{"compound": "H segregated at the Σ9 (114)[1-10] symmetric tilt grain boundary in bcc W", "system": "most favorable interstitial site, 1 solute per 0.85 nm² of boundary", "method": "r2SCAN", "remark": "this method missed its lab check", "solute segregation energy, referenced to an interstitial site in bulk W (negative values favour segregation) [eV]": -1.07}